Relaxed structures from a DFT study of interstitial H near the interface of orthorhombic Hf0.5Zr0.5O2(100) on amorphous Al2O3

They can include metastable forms and reference structures, such as a clean host or a free molecule. Learned potentials proposed many of the starting structures, and made any amorphous part.

A periodic cell (Al54HHf25O181Zr25, net moment 1 μB), relaxed in HSE06:
286
Lattice="11.3069 0 0 0.0483 11.343 0 0 0 24.4208" pbc="T T T"
O 6.204 1.6 0.096
O 7.108 3.966 0.051
O 3.616 8.179 0.117
O 7.538 8.676 0.102
O 4.481 10.781 0.092
O 1.378 3.401 0.156
O 4.701 4.498 0.232
O 8.626 6.11 0.167
O 10.075 10.074 0.397
O 8.975 2.19 0.489
O 11.135 6.463 0.511
O 1.808 10.996 0.516
Zr 6.406 11.117 0.949
Zr 1.903 1.649 1.125
Zr 8.86 4.256 1.141
Zr 4.149 6.392 1.054
Zr 11.102 8.311 1.233
Hf 1.083 5.074 1.408
Hf 9.863 0.617 1.55
Hf 5.539 3.047 1.462
Hf 7.561 7.225 1.504
Hf 3.246 9.738 1.46
O 3.773 1.829 1.803
O 8.146 10.969 1.971
O 10.645 4.066 2.062
O 1.533 8.623 2.079
O 5.929 6.206 2.236
O 9.449 7.936 2.424
O 0.407 1.156 2.477
O 2.797 5.659 2.52
O 5.079 10.232 2.465
O 7.3 3.427 2.561
O 6.046 1.231 2.708
O 3.855 8.014 2.735
O 1.625 3.416 2.762
O 8.367 5.681 2.79
O 10.539 10.315 2.892
O 0.382 6.43 3.089
O 7.102 8.564 3.102
O 2.641 10.955 3.114
O 9.383 1.791 3.203
O 4.88 3.966 3.207
Zr 4.327 0.656 3.713
Zr 11.132 2.915 3.739
Zr 8.78 9.677 3.729
Zr 2.117 7.442 3.791
Zr 6.593 5.147 3.853
Hf 7.554 1.844 4.08
Hf 3.074 4.095 4.101
Hf 9.883 6.391 4.07
Hf 5.333 8.651 4.094
Hf 0.807 10.892 4.107
O 3.143 2.036 4.609
O 10.003 4.35 4.651
O 5.455 6.624 4.704
O 0.959 8.873 4.657
O 7.719 11.14 4.661
O 0.133 1.3 5.101
O 2.425 5.836 5.125
O 9.226 8.117 5.089
O 4.703 10.391 5.115
O 6.959 3.559 5.184
O 5.767 1.345 5.372
O 1.27 3.587 5.359
O 8.109 5.845 5.373
O 3.566 8.136 5.387
O 10.39 10.377 5.463
O 8.836 2.04 5.831
O 4.365 4.316 5.819
O 11.141 6.583 5.803
O 6.629 8.855 5.814
O 2.114 11.13 5.836
Zr 1.787 1.829 6.341
Zr 8.778 4.105 6.403
Zr 4.231 6.377 6.41
Zr 11.02 8.639 6.418
Zr 6.426 10.915 6.423
Hf 5.571 2.956 6.723
Hf 0.969 5.163 6.722
Hf 7.77 7.426 6.716
Hf 9.902 0.59 6.75
H 4.062 0.944 6.779
Hf 3.3 9.718 6.775
O 3.747 1.79 7.209
O 6.089 6.237 7.248
O 10.603 3.982 7.296
O 1.535 8.629 7.323
O 8.275 10.82 7.354
O 0.412 1.098 7.709
O 2.738 5.648 7.707
O 7.299 3.428 7.762
O 9.55 7.943 7.76
O 5.17 10.023 7.928
O 6.116 1.179 8.034
O 1.629 3.358 8.018
O 8.475 5.667 7.981
O 3.891 7.92 8.011
O 10.621 10.194 8.057
O 0.397 6.294 8.444
O 9.399 1.776 8.496
O 4.915 3.967 8.47
O 7.223 8.41 8.508
O 2.713 10.802 8.513
Zr 11.113 2.849 9.046
Zr 6.654 5.159 9.012
Zr 2.138 7.371 9.013
Zr 4.416 0.475 9.079
Zr 8.829 9.685 9.102
Hf 0.826 10.782 9.292
Hf 7.6 1.837 9.432
Hf 3.119 3.987 9.361
Hf 9.899 6.389 9.353
Hf 5.412 8.537 9.439
O 5.376 6.483 9.835
O 3.235 1.945 9.902
O 0.96 8.797 9.936
O 10.097 4.359 9.992
O 7.731 11.166 9.995
O 2.465 5.716 10.242
O 0.23 1.175 10.274
O 7.04 3.586 10.345
O 9.336 8.102 10.434
O 8.09 5.877 10.544
O 4.768 10.308 10.571
O 10.333 10.422 10.647
O 5.782 1.329 10.743
O 1.331 3.462 10.692
O 3.548 8.04 10.674
O 6.836 8.899 11.014
O 8.915 2.018 11.167
O 4.369 4.213 11.227
O 11.15 6.601 11.176
O 2.136 10.906 11.197
Zr 1.906 1.539 11.499
Zr 4.115 6.255 11.644
Zr 8.643 4.146 11.652
Zr 11.082 8.746 11.661
Zr 6.542 10.851 11.729
Hf 0.821 5.04 11.872
Hf 7.901 7.405 11.972
Hf 3.408 9.518 12.136
Hf 10.031 0.603 12.18
Hf 5.341 2.716 12.227
O 5.915 6.85 12.333
O 10.47 4.119 12.646
O 2.36 5.921 12.731
O 8.461 10.68 12.731
O 3.422 1.969 12.755
O 1.52 8.527 12.802
O 0.408 1.644 12.902
O 7.119 3.362 12.962
O 8.326 5.692 13.098
O 9.697 8.077 13.139
O 11.139 10.349 13.122
O 6.104 0.896 13.233
O 5.227 9.764 13.211
O 3.827 7.688 13.441
O 7.41 8.24 13.841
O 9.452 1.968 13.906
Al 10.987 2.977 13.935
O 1.377 3.869 13.909
Al 5.641 7.803 13.893
O 2.89 10.428 13.914
O 4.415 3.793 14.135
Al 2.118 7.152 14.056
Al 8.689 9.498 14.095
Al 2.894 2.892 14.182
Al 1.218 9.907 14.205
Al 7.94 2.718 14.364
O 0.325 6.371 14.481
Al 7.693 5.739 14.746
O 5.94 6.071 14.785
Al 10.195 7.353 14.751
Al 6.414 0.318 14.858
Al 4.232 9.933 15.023
Al 4.484 5.167 15.201
O 1.597 8.419 15.298
O 7.79 10.537 15.28
O 8.107 4.136 15.412
Al 0.976 4.957 15.404
O 2.766 5.807 15.358
O 10.048 9.049 15.411
O 7.023 1.8 15.499
O 2.35 2.09 15.546
O 5.285 8.508 15.503
O 10.817 3.865 15.582
O 0.79 10.967 15.646
O 8.933 6.595 15.736
O 5.079 11.309 15.821
Al 1.673 0.894 16.512
O 3.254 9.923 16.54
Al 11.029 9.958 16.596
Al 9.383 3.99 16.652
O 4.454 4.891 16.954
Al 6.134 8.142 17.009
Al 2.219 8.632 16.958
Al 8.224 10.297 16.975
Al 7.344 1.986 17.194
O 1.172 5.224 17.227
O 9.094 2.328 17.27
O 7.87 8.622 17.34
O 6.66 6.454 17.429
Al 2.927 5.654 17.479
O 9.828 10.9 17.451
Al 4.351 10.993 17.503
Al 8.567 6.873 17.676
O 7.322 0.295 17.768
O 0.484 1.382 17.753
O 3.094 7.373 17.78
O 0.725 9.161 17.819
O 2.797 0.627 17.859
O 6.459 3.223 17.89
Al 5.948 4.856 17.91
O 5.36 9.414 17.938
O 8.998 5.073 17.988
Al 10.126 1.204 18.192
O 10.336 7.144 18.267
Al 0.22 5.845 18.6
O 5.067 0.301 19.005
Al 1.648 1.074 19.178
O 3.107 5.335 19.302
Al 0.049 8.329 19.315
Al 6.891 0.101 19.478
O 1.217 6.99 19.496
Al 4.998 9.211 19.62
O 5.862 4.937 19.675
O 7.985 6.802 19.724
O 10.179 2.088 19.767
O 1.668 2.829 19.756
O 10.85 4.718 19.773
Al 3.058 7.235 19.763
O 3.222 9.193 19.844
O 4.993 7.472 19.872
Al 9.042 5.131 19.958
O 0.529 11.18 19.989
O 8.746 0.153 20.067
O 9.837 8.897 20.144
Al 3.042 3.874 20.248
O 4.441 2.832 20.336
O 8.12 3.692 20.319
Al 6.311 6.455 20.346
Al 4.443 1.077 20.447
O 6.795 1.631 20.368
Al 0.068 3.18 20.406
O 6.4 10.018 20.37
O 2.765 0.533 20.511
Al 6.27 3.378 20.478
Al 8.585 1.96 20.643
Al 10.242 10.588 20.67
Al 2.056 10.232 20.751
O 0.828 8.933 20.98
Al 8.908 7.695 21.147
O 9.325 5.991 21.565
O 3.041 7.167 21.811
O 2.497 4.292 21.936
O 4.994 0.301 21.974
O 7.745 8.711 22.038
O 0.194 2.751 22.118
O 6.422 6.258 22.083
Al 6.311 10.302 22.12
O 6.223 3.529 22.289
O 8.724 2.063 22.411
O 0.468 6.358 22.45
Al 0.268 8.115 22.419
O 2.783 10.09 22.422
O 10.29 10.556 22.424
Al 2.125 5.902 22.647
O 5.297 8.891 22.566
Al 3.595 8.549 22.808
Al 1.771 2.976 22.909
O 9.864 7.982 22.903
Al 3.629 0.14 23.108
Al 6.597 7.782 23.114
Al 10.058 6.002 23.293
O 2.715 1.601 23.388
Al 7.282 2.502 23.394
Al 10.171 2.471 23.425
Al 6.052 4.989 23.41
Al 8.842 9.578 23.411
O 7.417 10.865 23.405
O 10.028 4.227 23.777
O 0.806 8.938 23.845
Al 0.236 10.676 23.831
O 11.128 1.094 24.234
O 5.921 6.688 24.336
O 2.428 5.833 24.374

A periodic cell (Al54HHf25O181Zr25, charge -1), relaxed in HSE06:
286
Lattice="11.3069 0 0 0.0483 11.343 0 0 0 24.4208" pbc="T T T"
O 6.197 1.605 0.093
O 7.112 3.974 0.058
O 3.616 8.178 0.113
O 7.547 8.662 0.09
O 4.478 10.781 0.082
O 1.387 3.392 0.171
O 4.7 4.497 0.225
O 8.635 6.103 0.17
O 10.076 10.065 0.394
O 8.952 2.185 0.472
O 11.139 6.454 0.501
O 1.804 10.996 0.509
Zr 6.401 11.126 0.953
Zr 1.909 1.638 1.139
Zr 4.148 6.391 1.055
Zr 8.867 4.251 1.157
Zr 11.107 8.299 1.237
Hf 1.081 5.069 1.423
Hf 5.539 3.054 1.465
Hf 7.566 7.219 1.505
Hf 3.248 9.741 1.46
Hf 9.859 0.62 1.556
O 3.773 1.837 1.81
O 8.145 10.972 1.956
O 10.653 4.049 2.064
O 1.539 8.629 2.067
O 5.932 6.204 2.229
O 9.453 7.935 2.42
O 5.086 10.232 2.443
O 0.411 1.154 2.486
O 2.8 5.654 2.514
O 7.301 3.427 2.558
O 6.049 1.233 2.703
O 3.857 8.017 2.725
O 1.625 3.413 2.801
O 8.369 5.678 2.793
O 10.53 10.325 2.887
O 0.38 6.442 3.068
O 7.111 8.568 3.086
O 2.647 10.974 3.107
O 9.387 1.799 3.196
O 4.876 3.969 3.2
Zr 4.35 0.648 3.727
Zr 8.786 9.678 3.736
Zr 11.144 2.898 3.784
Zr 2.119 7.45 3.794
Zr 6.586 5.146 3.867
Hf 7.555 1.856 4.089
Hf 3.079 4.103 4.125
Hf 9.889 6.393 4.076
Hf 5.346 8.642 4.078
Hf 0.8 10.909 4.111
O 0.946 8.873 4.632
O 7.712 11.143 4.643
O 3.212 2.033 4.675
O 10.04 4.361 4.659
O 5.461 6.639 4.691
O 0.142 1.301 5.124
O 2.411 5.842 5.097
O 9.226 8.12 5.079
O 4.737 10.374 5.069
O 6.954 3.559 5.171
O 5.779 1.349 5.371
O 1.337 3.543 5.427
O 8.111 5.85 5.368
O 3.57 8.156 5.38
O 10.386 10.379 5.455
O 8.849 2.042 5.814
O 4.4 4.367 5.795
O 11.141 6.594 5.794
O 6.645 8.873 5.801
O 2.077 11.103 5.82
Zr 1.955 1.79 6.417
Zr 8.752 4.103 6.405
Zr 4.234 6.405 6.414
Zr 11.043 8.643 6.415
Zr 6.435 10.933 6.408
Hf 9.958 0.617 6.738
Hf 0.945 5.144 6.729
Hf 7.78 7.445 6.714
Hf 5.496 2.953 6.758
Hf 3.334 9.764 6.771
H 4.129 0.209 6.939
O 6.099 6.295 7.236
O 10.552 3.991 7.302
O 1.545 8.64 7.306
O 8.274 10.83 7.318
O 3.658 2.203 7.52
O 2.724 5.671 7.649
O 0.464 1.109 7.735
O 7.278 3.427 7.744
O 9.562 7.965 7.754
O 6.107 1.184 7.994
O 8.484 5.685 7.974
O 3.894 7.943 8.009
O 5.234 10.017 7.955
O 10.619 10.222 8.046
O 1.507 3.454 8.096
O 0.389 6.316 8.43
O 9.398 1.763 8.479
O 4.975 4.11 8.496
O 7.243 8.41 8.519
O 2.687 10.778 8.533
Zr 4.349 0.535 8.907
Zr 6.672 5.205 9.005
Zr 2.143 7.356 8.995
Zr 11.09 2.857 9.072
Zr 8.829 9.702 9.08
Hf 3.148 3.876 9.292
Hf 9.904 6.414 9.35
Hf 0.803 10.791 9.311
Hf 7.593 1.854 9.416
Hf 5.414 8.565 9.448
O 5.407 6.525 9.848
O 0.944 8.791 9.918
O 3.252 1.902 10.01
O 10.121 4.392 10.013
O 7.733 11.177 9.977
O 2.505 5.667 10.18
O 0.203 1.176 10.312
O 7.094 3.619 10.309
O 9.328 8.122 10.432
O 8.11 5.899 10.553
O 4.736 10.352 10.557
O 10.324 10.424 10.641
O 5.812 1.372 10.721
O 1.34 3.428 10.729
O 3.536 8.039 10.667
O 6.815 8.92 11.022
O 8.922 2.034 11.148
O 4.388 4.201 11.225
O 11.164 6.617 11.16
O 2.078 10.883 11.22
Zr 1.889 1.522 11.541
Zr 8.639 4.159 11.648
Zr 4.114 6.236 11.61
Zr 11.081 8.748 11.647
Zr 6.513 10.88 11.687
Hf 0.819 5.031 11.838
Hf 7.888 7.418 11.965
Hf 3.403 9.524 12.113
Hf 10.019 0.61 12.169
Hf 5.31 2.702 12.225
O 5.908 6.851 12.334
O 10.472 4.135 12.646
O 2.348 5.923 12.704
O 8.446 10.694 12.718
O 3.408 1.958 12.797
O 1.508 8.528 12.8
O 0.387 1.636 12.941
O 7.093 3.371 12.944
O 8.32 5.702 13.1
O 9.687 8.082 13.131
O 11.116 10.347 13.125
O 6.087 0.894 13.221
O 5.215 9.768 13.213
O 3.816 7.69 13.434
O 7.403 8.245 13.843
O 9.425 1.993 13.895
Al 10.969 2.99 13.934
O 1.369 3.872 13.922
Al 5.629 7.814 13.88
O 2.878 10.434 13.902
Al 2.109 7.156 14.034
O 4.402 3.803 14.148
Al 8.685 9.508 14.072
Al 2.885 2.903 14.204
Al 1.208 9.908 14.19
Al 7.91 2.731 14.347
O 0.314 6.379 14.484
Al 7.68 5.749 14.741
Al 10.18 7.356 14.74
Al 6.407 0.31 14.839
O 5.931 6.082 14.791
Al 4.225 9.934 15.001
Al 4.473 5.183 15.197
O 1.587 8.423 15.29
O 7.789 10.54 15.269
O 8.083 4.141 15.409
Al 0.964 4.965 15.399
O 2.755 5.817 15.356
O 10.035 9.049 15.41
O 7.011 1.795 15.484
O 5.278 8.511 15.499
O 2.352 2.107 15.578
O 10.8 3.876 15.583
O 0.785 10.969 15.641
O 8.925 6.595 15.738
O 5.076 11.306 15.813
Al 1.666 0.892 16.511
O 3.251 9.921 16.527
Al 9.364 3.993 16.644
Al 11.026 9.955 16.586
Al 2.214 8.632 16.945
O 4.447 4.901 16.953
Al 6.128 8.143 16.999
Al 8.225 10.295 16.96
Al 7.334 1.982 17.178
O 1.166 5.224 17.225
O 9.085 2.328 17.265
O 7.863 8.624 17.337
O 6.654 6.457 17.433
O 9.827 10.899 17.444
Al 2.918 5.657 17.474
Al 4.347 10.987 17.492
Al 8.561 6.873 17.67
O 7.321 0.292 17.759
O 0.479 1.38 17.754
O 3.083 7.375 17.78
O 0.721 9.159 17.814
O 2.788 0.612 17.86
O 6.452 3.223 17.871
Al 5.942 4.855 17.905
O 5.352 9.41 17.936
O 8.989 5.073 17.987
Al 10.118 1.205 18.185
O 10.33 7.142 18.266
Al 0.213 5.842 18.597
O 5.064 0.306 18.992
Al 1.643 1.069 19.176
O 3.101 5.333 19.301
Al 0.045 8.328 19.309
Al 6.887 0.101 19.468
O 1.21 6.987 19.494
Al 4.996 9.204 19.617
O 5.862 4.93 19.673
O 7.984 6.8 19.724
O 10.177 2.086 19.764
O 1.666 2.826 19.754
O 10.847 4.713 19.77
Al 3.051 7.232 19.762
O 3.22 9.189 19.844
O 4.989 7.466 19.869
Al 9.038 5.129 19.956
O 0.527 11.178 19.99
O 8.743 0.151 20.061
O 9.834 8.896 20.14
Al 3.038 3.873 20.25
O 4.439 2.832 20.341
O 8.118 3.689 20.314
Al 6.31 6.451 20.343
Al 4.443 1.075 20.44
O 6.792 1.631 20.358
Al 0.066 3.176 20.407
O 6.394 10.019 20.362
O 2.764 0.531 20.506
Al 6.27 3.377 20.489
Al 8.582 1.958 20.638
Al 2.054 10.229 20.75
Al 10.238 10.586 20.669
O 0.826 8.93 20.975
Al 8.909 7.691 21.149
O 9.323 5.984 21.564
O 3.038 7.166 21.809
O 2.494 4.29 21.938
O 4.992 0.297 21.964
O 7.741 8.71 22.029
O 0.198 2.748 22.119
O 6.423 6.254 22.078
Al 6.312 10.298 22.115
O 6.237 3.524 22.296
O 8.729 2.06 22.402
O 0.467 6.354 22.442
Al 0.268 8.112 22.415
O 2.783 10.088 22.416
O 10.289 10.556 22.421
O 5.297 8.887 22.558
Al 2.124 5.901 22.651
Al 3.595 8.548 22.807
Al 1.772 2.976 22.92
O 9.862 7.979 22.891
Al 3.629 0.139 23.101
Al 6.597 7.778 23.11
Al 10.06 5.993 23.296
O 2.717 1.599 23.384
Al 7.305 2.503 23.417
Al 10.171 2.466 23.424
Al 6.055 4.987 23.414
Al 8.84 9.575 23.413
O 7.416 10.86 23.401
O 10.032 4.219 23.778
O 0.805 8.934 23.839
Al 0.232 10.672 23.835
O 11.119 1.092 24.238
O 5.92 6.685 24.329
O 2.425 5.829 24.375

A periodic cell (Al54HHf25O181Zr25, charge -1), relaxed in HSE06:
286
Lattice="11.3069 0 0 0.0483 11.343 0 0 0 24.4208" pbc="T T T"
O 6.212 1.625 0.115
O 7.124 3.987 0.064
O 3.582 8.19 0.111
O 7.539 8.642 0.081
O 4.476 10.771 0.148
O 1.393 3.348 0.24
O 4.697 4.47 0.175
O 8.632 6.102 0.175
O 10.064 10.038 0.398
O 8.944 2.185 0.474
O 11.13 6.42 0.492
O 1.801 10.941 0.483
Zr 4.142 6.374 1.026
Zr 6.382 11.154 0.958
Zr 1.957 1.534 1.207
Zr 8.867 4.261 1.171
Zr 11.092 8.248 1.23
Hf 1.086 5.035 1.436
Hf 9.846 0.609 1.54
Hf 5.548 3.109 1.473
Hf 7.536 7.198 1.502
Hf 3.24 9.689 1.566
O 3.836 1.927 1.798
O 1.545 8.599 2.038
O 8.128 10.938 1.956
O 10.643 4.071 2.097
O 5.989 6.014 2.156
O 9.421 7.949 2.403
O 0.332 1.189 2.455
O 2.783 5.627 2.52
O 5.049 10.261 2.533
O 7.332 3.426 2.583
O 4.055 7.802 2.579
O 6.069 1.24 2.716
O 1.611 3.404 2.848
O 8.396 5.692 2.812
O 2.516 0.011 2.909
O 10.53 10.318 2.891
O 0.374 6.506 3.057
O 7.044 8.538 3.082
O 9.371 1.784 3.202
O 4.891 3.946 3.264
H 3.016 9.343 3.634
Zr 4.343 0.717 3.706
Zr 8.749 9.655 3.677
Zr 11.128 2.891 3.781
Zr 2.199 7.536 3.753
Zr 6.602 5.149 3.874
Hf 7.562 1.871 4.086
Hf 3.068 4.13 4.124
Hf 9.914 6.397 4.071
Hf 5.245 8.699 4.074
Hf 0.812 10.899 4.083
O 7.739 11.135 4.637
O 3.225 2.079 4.683
O 10.032 4.368 4.678
O 5.459 6.623 4.686
O 0.901 8.864 4.655
O 0.182 1.286 5.107
O 2.419 5.875 5.128
O 9.216 8.13 5.079
O 4.684 10.457 5.149
O 6.958 3.56 5.205
O 5.835 1.329 5.392
O 1.324 3.567 5.44
O 8.114 5.855 5.397
O 3.611 8.11 5.435
O 10.403 10.399 5.463
O 8.884 2.063 5.824
O 11.12 6.588 5.829
O 6.62 8.886 5.781
O 2.124 11.102 5.784
O 4.356 4.325 5.867
Zr 1.969 1.804 6.397
Zr 8.765 4.116 6.413
Zr 4.251 6.362 6.414
Zr 11.019 8.651 6.394
Zr 6.512 10.916 6.378
Hf 9.988 0.63 6.722
Hf 0.978 5.175 6.717
Hf 7.766 7.453 6.697
Hf 3.277 9.721 6.743
Hf 5.505 2.895 6.751
O 3.792 1.743 7.327
O 10.592 4.019 7.325
O 6.097 6.293 7.267
O 1.544 8.626 7.31
O 8.318 10.854 7.325
O 0.464 1.129 7.722
O 2.741 5.69 7.719
O 7.276 3.433 7.766
O 9.522 7.978 7.76
O 5.061 10.226 7.811
O 8.461 5.694 7.999
O 3.904 7.981 8.028
O 6.15 1.177 8.055
O 1.625 3.406 8.069
O 10.648 10.222 8.051
O 9.42 1.793 8.494
O 4.918 4.01 8.505
O 0.395 6.327 8.46
O 7.175 8.546 8.453
O 2.699 10.845 8.491
Zr 11.123 2.883 9.045
Zr 6.645 5.176 9.016
Zr 2.136 7.401 9.01
Zr 4.404 0.6 9.051
Zr 8.854 9.726 9.076
Hf 9.896 6.408 9.35
Hf 0.837 10.826 9.295
Hf 7.622 1.865 9.42
Hf 3.113 4.02 9.37
Hf 5.396 8.591 9.409
O 5.398 6.552 9.843
O 0.959 8.829 9.936
O 3.226 1.987 9.965
O 10.1 4.386 10.017
O 7.733 11.185 9.992
O 2.472 5.748 10.247
O 0.222 1.204 10.294
O 7.056 3.606 10.345
O 9.315 8.13 10.418
O 4.759 10.347 10.523
O 8.085 5.897 10.556
O 10.325 10.447 10.642
O 5.757 1.363 10.733
O 1.325 3.493 10.73
O 3.542 8.074 10.682
O 6.796 8.909 11.02
O 8.909 2.036 11.176
O 11.137 6.63 11.187
O 2.133 10.937 11.203
O 4.379 4.248 11.253
Zr 1.885 1.57 11.529
Zr 4.11 6.289 11.646
Zr 8.635 4.168 11.658
Zr 11.072 8.766 11.652
Zr 6.528 10.87 11.705
Hf 0.8 5.064 11.893
Hf 7.882 7.424 11.967
Hf 3.4 9.55 12.128
Hf 10.018 0.617 12.178
Hf 5.321 2.733 12.242
O 5.911 6.848 12.353
O 10.457 4.134 12.671
O 2.354 5.938 12.736
O 8.449 10.691 12.721
O 3.41 1.979 12.785
O 1.511 8.544 12.802
O 0.392 1.651 12.928
O 7.102 3.383 12.972
O 8.318 5.71 13.11
O 9.68 8.089 13.127
O 11.126 10.359 13.12
O 6.102 0.91 13.223
O 5.21 9.795 13.204
O 3.822 7.707 13.447
O 7.394 8.26 13.837
O 9.438 1.974 13.913
O 1.367 3.882 13.919
Al 5.636 7.805 13.902
O 2.874 10.439 13.919
Al 10.973 2.985 13.952
Al 2.114 7.165 14.057
Al 8.679 9.509 14.083
Al 2.877 2.899 14.211
O 4.404 3.79 14.169
Al 1.204 9.912 14.205
Al 7.926 2.721 14.363
O 0.308 6.375 14.482
Al 10.169 7.352 14.738
Al 6.396 0.317 14.848
Al 7.686 5.726 14.758
O 5.933 6.072 14.803
Al 4.215 9.939 15.025
Al 4.469 5.175 15.216
O 1.59 8.424 15.3
O 7.774 10.537 15.27
O 8.112 4.125 15.428
Al 0.966 4.966 15.412
O 2.755 5.82 15.361
O 10.037 9.047 15.398
O 7.015 1.795 15.494
O 5.277 8.517 15.508
O 2.298 2.107 15.569
O 10.813 3.859 15.603
O 0.772 10.968 15.648
O 8.913 6.603 15.738
O 5.06 11.318 15.819
Al 1.62 0.905 16.532
O 3.247 9.92 16.547
Al 11.011 9.953 16.592
Al 9.381 3.949 16.681
O 4.435 4.892 16.969
Al 6.114 8.139 17.021
Al 2.21 8.63 16.963
Al 8.202 10.287 16.964
Al 7.333 1.977 17.191
O 1.167 5.227 17.234
O 9.079 2.299 17.327
O 7.849 8.614 17.338
O 6.644 6.446 17.442
O 9.802 10.873 17.441
Al 2.917 5.655 17.506
Al 4.329 11.003 17.508
O 7.28 0.281 17.746
Al 8.556 6.866 17.678
O 0.43 1.349 17.787
O 3.091 7.374 17.788
O 0.714 9.16 17.816
O 2.768 0.632 17.859
O 6.44 3.215 17.873
Al 5.933 4.846 17.921
O 5.348 9.421 17.949
O 9.005 5.066 17.992
Al 10.072 1.141 18.299
O 10.327 7.145 18.261
Al 0.208 5.846 18.602
O 5.043 0.318 19.015
Al 1.621 1.078 19.187
O 3.102 5.334 19.326
Al 0.035 8.329 19.309
Al 6.866 0.116 19.456
O 1.21 6.996 19.487
Al 4.998 9.21 19.635
O 5.853 4.92 19.686
O 7.983 6.792 19.721
O 10.209 2.13 19.82
O 1.675 2.837 19.757
O 10.857 4.732 19.792
Al 3.05 7.236 19.783
O 8.815 0.195 19.941
O 4.996 7.47 19.873
O 3.22 9.191 19.855
Al 9.043 5.127 19.962
O 0.512 11.171 19.993
O 9.819 8.889 20.139
O 8.111 3.695 20.306
Al 3.047 3.869 20.277
Al 6.31 6.444 20.346
O 6.82 1.618 20.376
O 4.446 2.821 20.367
O 6.405 10.039 20.369
O 2.739 0.53 20.511
Al 4.413 1.065 20.476
Al 0.098 3.209 20.453
Al 6.274 3.366 20.505
Al 8.604 1.984 20.645
Al 10.239 10.571 20.672
Al 2.046 10.228 20.759
O 0.811 8.929 20.975
Al 8.9 7.684 21.162
O 9.307 5.971 21.571
O 3.027 7.161 21.808
O 4.967 0.284 21.993
O 2.504 4.276 21.966
O 7.728 8.713 22.025
O 6.422 6.252 22.08
Al 6.298 10.302 22.127
O 0.233 2.761 22.159
O 6.265 3.514 22.304
O 8.747 2.053 22.406
O 0.458 6.335 22.429
Al 0.253 8.09 22.406
O 2.768 10.083 22.422
O 10.255 10.538 22.419
O 5.279 8.888 22.549
Al 2.116 5.891 22.654
Al 3.574 8.546 22.819
O 9.847 7.961 22.88
Al 1.797 2.969 22.992
Al 6.584 7.783 23.108
Al 3.613 0.107 23.159
Al 10.053 5.976 23.298
O 2.732 1.579 23.428
Al 7.336 2.506 23.443
Al 10.189 2.455 23.435
Al 6.059 4.978 23.41
Al 8.827 9.562 23.424
O 7.399 10.859 23.417
O 10.029 4.208 23.789
O 0.777 8.899 23.834
Al 0.223 10.641 23.84
O 11.096 1.054 24.227
O 5.902 6.697 24.323
O 2.407 5.813 24.376
